Computed values

PBE+D3(BJ) predicts that TaNBr (space group P3m1) has a density of states within about 0.4 eV of the Fermi level of 0.424 states/eV per atom.